* fluorinated monoclinic HfO2(-111), with 18.3 F per nm², ligand transfer F* + GaCl3 → Cl* + GaFCl2, which hands Cl to a top Hf atom (originally bonded to 5 F and 3 O), 1.31 nm² cell: HSE06-D3(BJ)//r2SCAN+rVV10 (remark: r2SCAN+rVV10 missed its lab check on barriers; a higher saddle may lie on the way; other bonds change too; the starting site has a lower form; the surface is metastable, as it has a lower form) reaction barrier with respect to the adsorbed reactant 0.70 eV, transition-state energy vs. reactants at infinite separation -0.34 eV, backward barrier from the adsorbed product state 0.33 eV, overall barrier including desorption (largest rise from any state to a later one) 1.75 eV
* fcc Ir(110) capped with a thin melt-quenched Al₂O₃ layer, layer atom density 52 per nm², sample mean (N = 2), simulation cell area 125 Å²: r2SCAN + Boltzmann transport (remark: this method missed its lab check; a learned potential made the layer) 1 − p, with p the Fuchs specularity parameter (0 for specular reflection) 0.717, surface-scattering contribution to the resistivity–thickness product per surface, thick-film limit, averaged over current directions 5.01 μΩ cm nm, (ρ − ρ_bulk)·d per surface of a thick film, current parallel to [11̄0] 3.84 μΩ cm nm, (ρ − ρ_bulk)·d per surface of a thick film, current parallel to [001] 6.17 μΩ cm nm
* Ga,Sc-codoped polar orthorhombic (Pca2_1) Hf₀.₅Zr₀.₅O₂ with Ga on 3.12% and Sc on 3.12% of the cation sites and compensating vacancies on 1.56% of the O sites, zero stress, one Hf₁₅Zr₁₅GaScO₆₃ SQS supercell, best unconstrained minimum-energy path found for switching 32 f.u.: HSE06 on r2SCAN+rVV10 geometries calculated band-gap energy (at the transition state) 5.3 eV
* the reaction CH3CO* → CH2CO* + H* on Ir(111) precovered with 7.8 CO per nm², 1.03 nm² cell: harmonic transition-state theory on RPBE//rev-vdW-DF2 (remark: the layer rearranges into a higher form than its reference, and a lower one may exist) decadic logarithm of the forward rate coefficient in s⁻¹ at 200 °C -3.1, decadic logarithm of the forward rate coefficient in s⁻¹ at 300 °C -0.4, decadic logarithm of the forward rate coefficient in s⁻¹ at 400 °C 1.5, log10 of the reverse rate coefficient in s⁻¹ per surface site at 300 °C, for unit coverages of the reacting species 5.8
* an isolated pair of neutral Al and Ga atoms, lowest electronic state found, relative to the separate atoms: scalar-relativistic ωB97M-V (remark: not checked against measurements) V(r = 0.2 Å) 7704.4 eV, V(r = 0.25 Å) 4855.1 eV, V(r = 0.3 Å) 3175.5 eV, V(r = 0.35 Å) 2150.0 eV, V(r = 0.4 Å) 1497.3 eV, V(r = 0.45 Å) 1075.0 eV
* α-Al2O3 (R-3c), C on Al's site, in its lowest form at each charge: DFT-r2SCAN (remark: not checked against measurements) min eig(P_ij), elastic dipole tensor, q = +1, E_F − E_VBM = 0 (positive for expansion) -2.9 eV, intermediate principal component of the defect elastic dipole in charge state +1, Fermi energy at the valence-band maximum, positive for a defect that expands the host -2.9 eV, maximum eigenvalue of the elastic dipole tensor P_ij for q = +1 and E_F = E_VBM (positive = expansive) 15.4 eV
* clean tungsten (110) surface, MoCl5 adsorbed on a full inhibitor layer of acetylacetone (enol) (bound by Hacac → C5H7O2* + ½ H2; 2.7 per nm²), simulation cell cross-section 1.48 nm²: transition-state theory on rev-vdW-DF2//r2SCAN+rVV10 (remark: not checked against measurements; the inhibitors move aside, over an unknown barrier; with estimated vibrations) E_a(molecular desorption, 400 °C) in the Arrhenius rate law 1.10 eV, log10 of the molecular desorption rate constant in s⁻¹ at 250 °C 8.0, log10 of the molecular desorption rate constant in s⁻¹ at 400 °C 10.4, log10 of the molecular desorption rate constant in s⁻¹ at 550 °C 11.9
* pristine TiN(100), reaction MoOF4 → MoOF3* + F* at a full inhibitor layer of aniline (bound by aniline → C6H6N* + ½ H2; 4.5 per nm²), less one molecule per cell,, simulation cell cross-section 1.78 nm²: optB88-vdW//r2SCAN+rVV10 (remark: not checked against measurements) ΔE, separated reactants → adsorbed products -4.36 eV
* zinc-blende gallium arsenide (F4̄3m, no. 216), substitutional B on the As site (B_As), -2 charge state, excluding phonon scattering by free carriers: r2SCAN + T-matrix and Boltzmann transport (remark: this method missed its lab check on dopants that give free carriers; the defect's scattering is probably a little low) defect density required to reduce the lattice thermal conductivity by 10% at 300 K 2.4e+19 cm^-3, defect density required to reduce the lattice thermal conductivity by 50% at 300 K 4.5e+20 cm^-3
* gaseous Ir(EtCp)(C2H4)2, name: (ethylcyclopentadienyl)bis(ethylene)iridium: binary-encounter-Bethe (BEB) theory on Hartree-Fock orbitals with an ωB97M-V threshold (remark: not checked against measurements; Hartree-Fock's electronic state may differ from DFT's) electron-impact ionisation rate coefficient for Maxwellian electrons at kT = 2 eV 1.3e-15 m³/s, electron-impact ionisation rate coefficient for Maxwellian electrons at kT = 3 eV 8.5e-15 m³/s, electron-impact ionisation rate coefficient for Maxwellian electrons at kT = 5 eV 4.8e-14 m³/s, electron-impact ionisation rate coefficient for Maxwellian electrons at kT = 10 eV 2.3e-13 m³/s
* reaction BHI₂(g) + e⁻ → BHI⁻(g) + I(g): B2GP-PLYP-D3(BJ)//ωB97X-D3(BJ) (remark: not checked against measurements) thermodynamic threshold energy at 0 K 2.48 eV
* Co at the coincidence interface of Ir(111) with O-terminated α-quartz SiO2(0001), substituting for Ir 1.0 Å from the interface plane, one solute atom per 0.83 nm², matched at 13:4 surface cells, rotated by 13.9°, SiO2 strained by -0.4% and -0.4%: DFT-r2SCAN (remark: not checked against measurements; an idealized interface, with no sites tried inside the SiO2; the partner has distorted) dopant or impurity segregation energy, bulk Ir substitutional site as zero (negative if trapped) -0.48 eV
* cyclo[CCH₂CH₂CHCHCH₂CH₂CH]* → cyclo[CCH₂CHCHCHCH₂CH₂CH]* + H* on Si-terminated IrSi(011) (b < a < c): rev-vdW-DF2 length of the breaking C-H bond in the transition state 1.23 Å, ν‡ (magnitude of the imaginary frequency, fixed slab) 84 1/cm, transition-state net Bader charge of the adsorbate -0.73 e, ZPE correction to E_a,fwd -0.09 eV
* surface step SiClOC(CH₃)(CHC(CH₃)(O))* → SiOC(CH₃)(CHC(CH₃)(O))* + Cl* on the Si-terminated NiSi₂(111) surface: optB88-vdW//rev-vdW-DF2 (remark: the same calculation in rev-vdW-DF2 missed its lab check) energy barrier for the surface reaction from the adsorbed initial state 0.67 eV
* gas-phase dissociation CH3C≡CH → C2H + CH3, parent molecule: propyne: r2SCAN-D4//ωB97X-D3(BJ) (remark: not checked against measurements) bond dissociation energy at 0 K 5.19 eV
* single F-for-O substitution in an amorphous oxide with cation composition In:Ga:Zn = 3:2:1, on a fourfold O site with Ga (1.88, 1.89 Å) and In (2.25, 2.29 Å) neighbors in the pristine host, Fermi energy at the conduction band edge, with respect to ½F₂ and ½O₂: DFT-r2SCAN (remark: a learned potential made the glass; not checked against measurements; one site in one model; includes a lasting rearrangement of the glass) E_form, charge state -1 0.94 eV
* a-InGaZnO₄ obtained at a quenching rate of 270 K ps⁻¹, Ga atom (bonded to 4 O; to 5 O without the defect; 2.38 Å from the defect) at interstitial H (charge +1; as a hydroxyl; nearest metals Zn at 2.2 Å, Ga at 2.4 Å, Zn at 2.6 Å, Zn at 2.7 Å and In at 2.7 Å): DFT-r2SCAN (remark: such values missed their lab check; a learned potential made the glass; the sign means little, as η is near 1) C_Q(⁷¹Ga) 16.5 MHz, η (EFG) 0.93
* thermal ALD of MoSi2 on Si-terminated hexagonal MoSi2(10-11) from MoCl5, then SiH3Cl, doses: 10 Pa for 2 s then 100 Pa for 10 s, with 5 s purges: a mean-field microkinetic model on RPBE//rev-vdW-DF2 (worse than guessing on published processes) (remark: this model missed its lab check; some by-products' volatility is assumed; saturation is unsure, as dense layers rebuild the surface; no growth of MoSi2; that may be false, as this functional puts deposition too far uphill) net growth per cycle (GPC) of Mo at 100 °C -0.018 atoms/nm², net growth per cycle (GPC) of Si at 100 °C -0.036 atoms/nm², net growth per cycle (GPC) of Mo at 200 °C -0.025 atoms/nm², net growth per cycle (GPC) of Si at 200 °C -0.051 atoms/nm²
* the reaction hfac* → CF2C(O)CHC(CF3)O* + F* on Al-terminated θ-CuAl2(001), hfac: hexafluoroacetylacetonate: harmonic transition-state theory on rev-vdW-DF2 (remark: this method missed its lab check on barriers) log10 of the reverse rate coefficient in s⁻¹ per surface site at 300 °C, for unit coverages of the reacting species -6.4
* SiO2 on the polar faces of 4H-SiC (model 2), mean line of the regular O atoms inside the amorphous SiO2 in a stack: HSE06 ΔSCF (remark: one small model of the interface) binding energy of the oxygen 1s core level from the top of the 4H-SiC valence band, calibrated using one experimental line 530.98 eV
* Ti substituting for Si at the coincidence interface of C54 TiSi2(001) with Ru(0001), one antisite atom per 0.79 nm², matched at 1:3 surface cells, rotated by 29.9°, Ru strained by 2% and 1.4%, with a the shortest axis and c the longest: RPBE (remark: not checked against measurements; an idealized interface, with no sites tried inside the Ru) minimum segregation energy over all sites, relative to a substitutional site in bulk TiSi₂ (negative if bound) -0.70 eV
* bilayer ZrSe₂ in antiparallel alignment as it slides from the AbC AcB to the AbC BaC configuration, +4% equibiaxial strain, bottom-up stacking notation, uppercase anions: rev-vdW-DF2 (remark: not checked against measurements; sensitive to the choice of valence shells) shear domain wall energy γ_DW from the Frenkel-Kontorova model 0.596 eV/nm, tensile-type domain boundary energy (Frenkel-Kontorova) 0.891 eV/nm, FK-model width of a tensile domain boundary 6.24 nm
* H-capped Si(111) (every first-layer Si bearing a single H), ordered monolayer of the alkyne C14H26 (Si-H* + R-C≡CH → Si-CH=CHR*, R = dodecyl), 3.13 molecules/nm², 2 per cell: rev-vdW-DF2 (remark: not checked against measurements) SAM formation energy per molecule vs the unfunctionalized surface and gas-phase precursor (negative if exothermic) -2.88 eV, area-normalised energy of reaction between the uncoated substrate and the vapour (negative when exothermic) -9.0 eV/nm²
* perovskite SrTiO3 with 1 Hf for Ti in 4 formula units, (001) film clamped to the lattice of SrMoO3, space group P1, pseudocubic axes a ≤ b, single domain at 0 K and fixed strain: DFT (LDA) (remark: the same calculation in r2SCAN+rVV10 missed its lab check; for one orientation of the dopants; seems to include a switch that may be irreversible; the cell is polar, so this may be a frozen ferroelectric's response; r2SCAN+rVV10 missed a lab check of how strain shifts anatase's soft mode; omits the quantum motion that keeps real SrTiO3 non-polar) out-of-plane induced polarization at 1 MV/cm (softer sense) 28.53 μC cm⁻², energy density ∫E dP on charging to 1 MV/cm in the softer of the two out-of-plane directions 4.72 J/cm³
* (001) facet of SnF₄, reaction Sn(CH3)* + F* + CH4(g) → Sn(CH3)2* + HF(g) at a top Sn atom (originally bonded to 6 F), 1.65 nm^2 surface supercell: r2SCAN+rVV10 (remark: not checked against measurements; a state may be metastable) ΔE of ligand uptake 1.97 eV
* N in the Σ = 5 (210) symmetric tilt boundary of fcc Cu, tilt axis [001], interstitial impurity, 3.5 impurity atoms per nm²: PBEsol + Landauer transport (remark: the same calculation in r2SCAN missed its lab check on pure metals' clean boundaries; the solute changed the boundary's structure) added area-specific resistance vs. the undoped boundary 0.529 fΩ m², areal resistance 0.669 fΩ m², R̄ 43.7 %, Landauer conductance per unit area 0.6531 ×10¹⁵ S/m²
* gas-phase dissociative ionization e⁻ + MoCpH(CO)3 → MoH(CO)3⁺ + Cp + 2 e⁻: B2GP-PLYP-D3(BJ)//ωB97X-D3(BJ) (remark: not checked against measurements) thermodynamic threshold energy at 0 K 12.59 eV
* amorphous gallium-zinc oxide (2:1 Ga:Zn), Ga atom (bonded to 5 O; 3.55 Å from the defect) at an O vacancy (charge 0; the missing O was bonded to 1 Ga and 2 Zn; nearest metals Zn at 1.3 Å, Ga at 1.8 Å, Zn at 2.8 Å, Ga at 3.0 Å and Zn at 3.1 Å): DFT-r2SCAN (remark: not checked against measurements; a learned potential made the glass; includes a lasting rearrangement of the glass; with the core hole its sign may differ) Ga 1s BE shift (initial state only) vs. mean Ga BE of the defect-free film -0.61 eV, Ga 1s BE shift (initial state only, same atom, defective minus pristine) -0.18 eV
* cesium–mercury neutral-atom pair in isolation, lowest state found, referenced to the free atoms: scalar-relativistic CCSD(T) (remark: not checked against measurements) V(r = 1.6 Å) 34.79 eV, V(r = 1.8 Å) 17.74 eV, V(r = 2 Å) 9.561 eV, V(r = 2.2 Å) 5.414 eV, V(r = 2.4 Å) 3.190 eV, V(r = 2.6 Å) 1.929 eV
* CH₃CCCCH₂ on the mixed cobalt/silicon-terminated CoSi₂ (110) surface: r2SCAN+rVV10//rev-vdW-DF2 (remark: the same calculation in rev-vdW-DF2 missed its lab check) formation energy ΔE_f with respect to gaseous CH₄ and H₂ 5.70 eV
* bixbyite indium oxide (Ia3̄, no. 206), In vacancy (V_In), charge +1, spin 1, on the In site with 6 O at a mean 2.19 Å, about C1 symmetry, nucleus: In with 6 O at 2.11 to 2.23 Å, 2.18 Å from the atom with the most spin: PBEsol on HSE06 geometries (remark: a lower, rearranged state exists; the state is in doubt) ¹¹⁵In nuclear quadrupole coupling constant 160 MHz, local spin population from Voronoi analysis -0.006 electrons
* the reaction Al(C2H5)3F* + TiF3* → Al(C2H5)2F* + Ti(C2H5)F3* on Al-terminated Al3Ti(110): harmonic transition-state theory on r2SCAN+rVV10//rev-vdW-DF2 (remark: the same calculation in rev-vdW-DF2 missed its lab check on barriers; no saddle was found on the path) log10 of the reverse rate coefficient in s⁻¹ per surface site at 300 °C, for unit coverages of the reacting species 4.7